With hybrid DFT (HSE06), we obtain for LaCo2Al (space group R-3m) a V/N of 20.9 Å³ per atom.
With hybrid DFT (HSE06), we obtain for Ru4Ni3PdP4 (space group P-43m) a V/N of 12.9 Å³ per atom.